{"formula": "Hf2Zr2NbC3N2", "sg": "Imm2", "case": "-1.5% biaxial strain in the (100) plane", "xc": "r2SCAN", "maximum first-shell N–neighbour separation r_max [angstrom]": 2.337, "out-of-plane strain normal to (100) [%]": 0.860}
{"formula": "monoclinic GeSiN2O", "sg": "Cm", "case": "-1.5% biaxial strain in the (001) plane", "xc": "PBE", "maximum first-shell N–neighbour separation r_max [angstrom]": 1.854, "out-of-plane strain normal to (001) [%]": 0.843}
{"formula": "monoclinic Hf3Nb4C3N4", "sg": "Cm", "case": "+1% uniaxial strain along [010]", "xc": "r2SCAN", "maximum first-shell N–neighbour separation r_max [angstrom]": 2.362, "strain averaged over the two transverse directions [%]": -0.246}
{"formula": "orthorhombic NbNBr", "sg": "Pmn2_1", "case": "+1.5% uniaxial strain along [100]", "xc": "r2SCAN+D3(BJ)", "maximum first-shell N–neighbour separation r_max [angstrom]": 2.075, "strain averaged over the two transverse directions [%]": -0.439}
{"formula": "orthorhombic Ga5N2As3", "sg": "Imm2", "case": "at 12 GPa", "xc": "r2SCAN", "maximum first-shell N–neighbour separation r_max [angstrom]": 2.025, "(V − V0)/V0 [%]": -9.917}
{"formula": "orthorhombic HfZrN", "sg": "Cmmm", "case": "-0.8% biaxial strain in the (100) plane", "xc": "PBEsol", "maximum first-shell N–neighbour separation r_max [angstrom]": 2.234, "out-of-plane strain normal to (100) [%]": 0.451}
{"formula": "orthorhombic Hf4CN3", "sg": "Cmmm", "case": "+1.5% uniaxial strain along [010]", "xc": "PBEsol", "maximum first-shell N–neighbour separation r_max [angstrom]": 2.322, "strain averaged over the two transverse directions [%]": -0.238}
{"formula": "orthorhombic GaBN2", "sg": "Pmm2", "case": "at 3 GPa", "xc": "r2SCAN+rVV10", "maximum first-shell N–neighbour separation r_max [angstrom]": 1.550, "(V − V0)/V0 [%]": -5.929}
{"formula": "AlB3N4", "sg": "Pmm2", "xc": "rev-vdW-DF2", "maximum first-shell N–neighbour separation r_max [angstrom]": 1.585}
{"formula": "monoclinic ordered Ge1.5Si1.5N4", "sg": "Cc", "case": "+2% biaxial strain in the (001) plane", "xc": "PBEsol", "maximum first-shell N–neighbour separation r_max [angstrom]": 1.889, "out-of-plane strain normal to (001) [%]": -1.155}
{"formula": "orthorhombic W2MoN3", "sg": "Amm2", "case": "+3% biaxial strain in the (010) plane", "xc": "PBE", "maximum first-shell N–neighbour separation r_max [angstrom]": 2.323, "out-of-plane strain normal to (010) [%]": -1.845}
{"formula": "monoclinic Ti6CN5", "sg": "C2/m", "case": "+1.5% biaxial strain in the (100) plane", "xc": "r2SCAN", "maximum first-shell N–neighbour separation r_max [angstrom]": 2.199, "out-of-plane strain normal to (100) [%]": -0.871}
{"formula": "monoclinic ordered Sc0.5Al0.5N", "sg": "C2/m", "case": "+0.8% biaxial strain in the (010) plane", "xc": "PBEsol", "maximum first-shell N–neighbour separation r_max [angstrom]": 2.266, "out-of-plane strain normal to (010) [%]": -0.324}
{"formula": "orthorhombic BN", "sg": "Fmm2", "case": "-0.75% biaxial strain in the (010) plane", "xc": "rev-vdW-DF2", "maximum first-shell N–neighbour separation r_max [angstrom]": 1.439, "out-of-plane strain normal to (010) [%]": -0.070}
{"formula": "orthorhombic AlBN2", "sg": "Imm2", "case": "+0.8% uniaxial strain along [010]", "xc": "r2SCAN+D3(BJ)", "maximum first-shell N–neighbour separation r_max [angstrom]": 1.851}
{"formula": "orthorhombic Co3Ni3Cd2N2", "sg": "Pmmm", "case": "+1.5% uniaxial strain along [100]", "xc": "PBEsol", "maximum first-shell N–neighbour separation r_max [angstrom]": 1.917, "strain averaged over the two transverse directions [%]": -0.431}
{"formula": "monoclinic ordered Ga0.75Al0.25N", "sg": "Cm", "case": "+3% biaxial strain in the (001) plane", "xc": "PBE", "maximum first-shell N–neighbour separation r_max [angstrom]": 2.029, "out-of-plane strain normal to (001) [%]": -2.426}
{"formula": "ScInAl2N4", "sg": "Pm", "case": "+1.2% uniaxial strain along [010]", "xc": "PBE", "maximum first-shell N–neighbour separation r_max [angstrom]": 2.199, "strain averaged over the two transverse directions [%]": -0.347}
{"formula": "orthorhombic Zr3CN2", "sg": "Immm", "case": "-2% uniaxial strain along [001]", "xc": "PBEsol", "maximum first-shell N–neighbour separation r_max [angstrom]": 2.295, "strain averaged over the two transverse directions [%]": 0.465}
{"formula": "monoclinic YSc2In2N5", "sg": "Cm", "case": "-1% biaxial strain in the (001) plane", "xc": "PBE", "maximum first-shell N–neighbour separation r_max [angstrom]": 2.496, "out-of-plane strain normal to (001) [%]": 0.812}
{"formula": "monoclinic ScInAl4N6", "sg": "Cm", "case": "+3% biaxial strain in the (001) plane", "xc": "PBE", "maximum first-shell N–neighbour separation r_max [angstrom]": 2.247, "out-of-plane strain normal to (001) [%]": -2.543}
{"formula": "orthorhombic GaB2N3", "sg": "Imm2", "case": "+0.8% biaxial strain in the (001) plane", "xc": "PBEsol", "maximum first-shell N–neighbour separation r_max [angstrom]": 1.641, "out-of-plane strain normal to (001) [%]": -0.537}
{"formula": "Zr3Si3N8", "sg": "C2", "case": "at 12 GPa", "xc": "r2SCAN", "maximum first-shell N–neighbour separation r_max [angstrom]": 1.818, "(V − V0)/V0 [%]": -6.076}
{"formula": "TaNO", "sg": "C2/m", "case": "+0.75% uniaxial strain along [010]", "xc": "PBEsol", "maximum first-shell N–neighbour separation r_max [angstrom]": 2.190, "strain averaged over the two transverse directions [%]": -0.224}
{"formula": "Zr3MoN4", "sg": "Cmmm", "xc": "PBEsol", "maximum first-shell N–neighbour separation r_max [angstrom]": 2.261}
{"formula": "W3Mo2CrN6", "sg": "C2/m", "case": "+2.4% biaxial strain in the (001) plane", "xc": "PBE", "maximum first-shell N–neighbour separation r_max [angstrom]": 2.323, "out-of-plane strain normal to (001) [%]": -1.550}
{"formula": "orthorhombic HfTiN", "sg": "Cmmm", "xc": "PBEsol", "maximum first-shell N–neighbour separation r_max [angstrom]": 2.207}
{"formula": "B2NP", "sg": "C2/m", "case": "at 1.5 GPa", "xc": "PBE+D3(BJ)", "maximum first-shell N–neighbour separation r_max [angstrom]": 1.545, "(V − V0)/V0 [%]": -4.301}
{"formula": "monoclinic HfNb5N6", "sg": "C2/m", "case": "-1.2% uniaxial strain along [100]", "xc": "r2SCAN", "maximum first-shell N–neighbour separation r_max [angstrom]": 2.353}
{"formula": "orthorhombic ZrCr3N4", "sg": "Cmmm", "case": "at 9 GPa", "xc": "PBE", "maximum first-shell N–neighbour separation r_max [angstrom]": 2.198, "(V − V0)/V0 [%]": -3.625}
{"formula": "monoclinic YScIn2N4", "sg": "Cm", "case": "+2% biaxial strain in the (100) plane", "xc": "r2SCAN", "maximum first-shell N–neighbour separation r_max [angstrom]": 2.426, "out-of-plane strain normal to (100) [%]": -1.029}
{"formula": "orthorhombic ordered Hf0.75Zr0.25N", "sg": "Cmmm", "case": "+1.5% biaxial strain in the (001) plane", "xc": "PBEsol", "maximum first-shell N–neighbour separation r_max [angstrom]": 2.321, "out-of-plane strain normal to (001) [%]": -1.041}